1. amorphous InGaZnO₄ with a low mass density of 5.24 g cm⁻³, O atom (bonded to 2 Ga and 1 Zn at 1.84 to 1.95 Å), quenched structure 3, no defects: HSE06 on r²SCAN geometries (remark: such values missed their lab check; a learned potential made the glass) ¹⁷O NMR quadrupolar coupling parameter C_Q 5.72 MHz